rhombohedral CuTa2V3 (No. 166) was studied in r²SCAN+SOC, where its near-Fermi-level density of states (DOS, window half-width ≈ 0.4 eV) equals 1.097 states/eV per atom.